Computed values

m-hafnium dioxide, La(Hf)–Zr(Hf) pair, charge +2, spin 3/2, about C1 symmetry, nucleus: Zr with 7 O at 2.05 to 2.19 Å, part of the defect, 7.86 Å from the atom with the most spin by hybrid DFT (HSE06) (remark: the isotropic part is numerically unsure by about 3 MHz; the isotropic part lacks core polarization) -> zirconium-91 principal hyperfine coupling (smallest in magnitude) 4.11 MHz, intermediate-magnitude principal value of the ⁹¹Zr hyperfine tensor 4.80 MHz, ⁹¹Zr principal hyperfine coupling constant of largest magnitude 4.87 MHz
the reaction Ni(CH2CHCH2)(Cp)* → Ni(CH2CHCH)(Cp)* + H* on Al/Ni-terminated NiAl(110) precovered with 12.8 Al per nm², 0.94 nm² cell by rev-vdW-DF2 (remark: the surface itself rearranges) -> carbon-hydrogen distance in the activated complex (bond being broken) 1.54 Å, magnitude of the TS imaginary frequency with the slab atoms held fixed 1155 cm-1, net atomic Bader charges summed over the adsorbate in the transition state -3.56 e, zero-point energy contribution to the forward activation barrier -0.16 eV
bare Cu(100) surface, O atom (bonded to 2 O) of intact adsorbed O3, surface coverage 0.99 nm⁻² by r²SCAN ΔSCF on r²SCAN+rVV10 geometries (remark: at best metastable, as a reacted form is lower) -> O 1s core-level binding energy (CLBE, Fermi-level reference, aligned to one measured peak) 532.26 eV
AlTiN2 (space group I41/amd, No. 141), argon diffusing interstitially, Ar replacing N at rest, the N atom expelled, D along [001] (slowest direction) by r²SCAN+rVV10 + harmonic transition-state theory on rescaled r²SCAN geometries and vibrations (remark: not checked against measurements; the small cell strains the interstitial, raising its energy; the small cell strains the saddle, raising its energy; most of the impurity would be trapped at vacancies, so a measured diffusivity would be lower) -> common logarithm of the diffusion constant in m² s⁻¹ at 100 °C -40.7, common logarithm of the diffusion constant in m² s⁻¹ at 400 °C -25.4, common logarithm of the diffusion constant in m² s⁻¹ at 800 °C -18.4, diffusion Ea (local Arrhenius slope, 400 °C) 2.53 eV, log₁₀[D₀/(m² s⁻¹)] at 400 °C -6.5
reaction Rh(EtCp)(cod)* + H* → Rh(cod)* + EtCpH* on Rh(211), EtCpH: 1-ethylcyclopentadiene, cod: 1,5-cyclooctadiene by harmonic transition-state theory on optB88-vdW//rev-vdW-DF2 (remark: the same calculation in rev-vdW-DF2 missed its lab check on barriers; an adsorbate's ring lies on the surface, and has nearly left its metal; the saddle is only one stage's, and another may be higher; a lower path, on which other bonds change too, may exist; the barrier may be far too high, as the path may not begin at the reactant's lowest pose; DFT didn't follow the whole path) -> lg(kf/s⁻¹) at 200 °C, site-normalised, unit coverages 1.3, lg(kf/s⁻¹) at 300 °C, site-normalised, unit coverages 3.4, lg(kf/s⁻¹) at 400 °C, site-normalised, unit coverages 4.8
gas-phase conversion of ZrF4 to ZrBrF3 via protonolysis by HBr with release of HF by r²SCAN-D4//ωB97X-D3(BJ) (remark: the same calculation in ωB97M-V missed its lab check on transition metals' reaction enthalpies) -> enthalpy of reaction at 298 K 26.8 kJ mol⁻¹
Ga-Zn-O in the amorphous phase (Ga:Zn at. ratio 1:5), Zn atom (bonded to 4 O; 3.32 Å from the defect) at an O vacancy holding one H (charge +1; as H on metal; the missing O was bonded to 2 Ga and 1 Zn; nearest metals Ga at 1.9 Å, Ga at 2.0 Å, Zn at 2.6 Å, Zn at 3.0 Å and Zn at 3.4 Å) by DFT (r2SCAN) (remark: not checked against measurements; a learned potential made the glass; without the cell's charged background, about 0.2 eV higher per unit of positive charge; with the core hole its sign may differ) -> initial-state contribution to the Zn 1s binding energy shift from the average over Zn atoms in the defect-free film 0.27 eV, initial-state ΔBE(Zn 1s) vs. the same atom without the defect 0.12 eV
cleavage of the Zr–O bond by aqueous HF2⁻ in the Zr(OH)3-OZr(OH)3 cluster model of ZrO2, 1 M etchant, no further explicit water, pathway beginning with the metal binding the incoming group by r²SCAN-D4/SMD//B3LYP-D4 (remark: this method missed its lab check; includes the metal's uptake of water; the metal may hold too few waters; with so few waters the separated reactants lie too high, so the etchant seems too reactive; forms with a further bridge, which can be much lower, were left out) -> Gibbs free energy at 25 °C of the 3rd intermediate (bond uncleaved, newly coordinated non-aqua ligand on the metal) minus that of the isolated reactants -99.2 kJ mol⁻¹, ΔG(TS4) vs. separated reactants (Zr–O cleavage, 25 °C) -53.9 kJ mol⁻¹, G(product complex) − G(separated reactants) at 25 °C -67.1 kJ mol⁻¹